First-principles data

When CaLa₂O₄ [Fd3̄m, #227] is calculated with DFT-r2SCAN, the V/N is 18.6 Å3/atom.
We ran PET-OMAD-S (machine-learned potential) on CaSnSb₂ [I4̄2d, #122] and found that its V/N is 34.9 Å3/atom.
We ran SevenNet-0 (machine-learned potential) on Ga₇As₆Sb [R3m, #160] and found that its V/N is 24.6 Å3/atom.
When TiAsO4F [C2/m] is calculated with DFT-HSE06, the V/N is 13.8 Å3/atom.
When RuCoSi₄ [R3̄m, #166] is calculated with AM05, the electronic density of states near the Fermi level (within about 0.4 eV) is 0.404 states/eV per atom.
We ran DFT-HSE06 on Ag₃TlZrS₄ [P4̄3m, #215] (biaxially strained by -1% in the (001) plane) and found that its average electron effective mass is 0.64 m₀.
We ran DFT-PBEsol on Fe₄Ga [I4/m, #87] and found that its formation energy from the elements is -0.05 eV per atom.
We ran PET-MAD-S 1.6 (machine-learned potential) on MgPd₅In₂ [I4/mmm, #139] and found that its lowest zone-center optical phonon frequency (negative if imaginary) is 52.26 cm^-1.
We ran PET-OMAD-S (machine-learned potential) on RbLaSe₂ [R3̄m, #166] (at the lattice parameters of RbLaS₂) and found that its second-order elastic constant C44 is 33.05 GPa, its Poisson's ratio (Hill) is 0.324, its polycrystalline P-wave velocity is 3.861 km s⁻¹, its polycrystalline shear wave velocity is 1.970 km s⁻¹ and its Debye temperature ΘD from the average sound velocity is 212.1 K.
We ran r2SCAN+D3(BJ) on ordered Al₀.₅Ga₀.₅Te [Cm, #8] (+3% biaxial strain in (001), no Poisson relaxation) and found that its hole effective mass (harmonic mean over directions) is 0.311 m₀, its energy relative to the unstrained structure is 15.26 meV per atom and its average in-plane stress (σxx + σyy)/2 (tensile > 0) is 2.472 GPa.
We ran DFT-PBEsol on CsRbLa₂O₄ [P6̄m2, #187] (-3% uniaxial strain parallel to [11̄00]) and found that its absorption edge at α = 10 μm⁻¹ is 4.176 eV, its R at 589 nm is 13.31 %, its RI at 589 nm is 2.149, its extinction coefficient κ (λ = 589 nm) is 0.000, its RI at 193 nm is 2.181 and its extinction coefficient κ (λ = 193 nm) is 1.048.
When Cu2Zn3Ga3 [R32] is calculated with DFT-HSE06, the calculated bandgap is 0.00 eV.
When α-perfluoromethane (4 GPa) is calculated with DFT (LDA), the average electron effective mass is 1.67 m₀.
We ran DFT-HSE06 on Fe₇Pb [I4/mmm, #139] (remark: doubtful: it relaxed to a cell whose proportions differ from the given one's by over 8%) and found that its total magnetic moment per atom is 2.57 μB per atom.
When Mg₂Hg₃S₄Se [Imm2, #44] is calculated with PET-OMAD-S (machine-learned potential), the formation energy from the elements is -0.65 eV per atom.
We ran DFT-r2SCAN on α-SrSiO3 [C2/c] (-0.5% biaxial strain in the (010) plane) and found that its energy relative to the unstrained structure is 0.431 meV per atom and its average in-plane stress (σxx + σyy)/2 (tensile > 0) is -0.741 GPa.
We ran r2SCAN+SOC on MnAlSbS [R3m, #160] (remark: not the ground state) and found that its highest spin moment of any atom is 4.449 Bohr magnetons and its highest atom-resolved orbital moment mL in absolute value is 0.002 Bohr magnetons.
We ran DFT-HSE06 on Rb₂KAs [P6₃/mmc, #194] and found that its calculated Eg (direct) is 0.597 eV.
We ran DFT-PBEsol on perovskite-type Mn₄C (+1.2% uniaxial strain parallel to [001]) (remark: doubtful) and found that its V/N is 10.4 Å3/atom.
We ran mBJ on Al₅P₂AsSb₂ [Imm2, #44] (6 GPa) and found that its calculated bandgap is 1.43 eV.
We ran DFT-r2SCAN on MgMnF₆ [Fm3̄m, #225] (90° magnetic spiral) and found that its highest spin moment of any atom is 2.401 Bohr magnetons and its energy difference ΔE with respect to the FM-initialised solution is -1.676 meV per Mn atom.
When MnO4 [P2/m] (no spin) is calculated with rev-vdW-DF2, the V/N is 10.2 Å3/atom.
We ran DFT-HSE06 on AuSi₄Sb₂ [C2/m, #12] (biaxially strained by +1% in the (001) plane) and found that its calculated bandgap is 0.00 eV.
When Sc₂BiSb [P6̄m2, #187] is calculated with r2SCAN-L (remark: doubtful: it includes the strain energy of another functional's geometry), the formation energy from the elements is -0.91 eV per atom.
We ran HSE06+D3 on bcc sulfur(VI) fluoride (2 GPa) and found that its calculated Eg (direct) is 9.375 eV.
We ran DFT-HSE06 on TaMo₂Se₂Te₄ [P3m1, #156] (remark: doubtful: it includes the strain energy of another functional's geometry) and found that its formation energy from the elements is -0.53 eV per atom.
We ran DFT-HSE06 on CoFeBi2O8 [Cmmm] (+1.5% biaxial strain in the (100) plane) and found that its highest spin moment of any atom is 2.438 Bohr magnetons.
We ran DFT-r2SCAN on RbZn₂I₅ [C2, #5] and found that its hole effective mass (harmonic mean over directions) is 1.069 m₀.
We ran DFT-r2SCAN on KRuO3 [R-3] (+4.5% biaxial strain in the (0001) plane) (remark: doubtful) and found that its energy relative to the unstrained structure is 50.66 meV per atom.
We ran DFT-r2SCAN on Au [Cmcm] and found that its polycrystalline shear wave velocity is 1.089 km s⁻¹ and its Debye temperature ΘD from the average sound velocity is 141.6 K. In the lab, Au (Fm-3m) shows a transverse speed of sound of 1200 m/s (293 K, hard drawn). In the lab, Au (fcc, Fm-3m) shows a Debye temperature of 170 K.
We ran N12-SX on ZrSn₂Se₆ [P3̄m1, #164] and found that its calculated Eg (direct) is 1.607 eV.
We ran DFT-PBEsol on Cu₄Ag₃In₃Sn₂ [R3m, #160] and found that its electronic density of states near the Fermi level (within about 0.4 eV) is 0.341 states/eV per atom.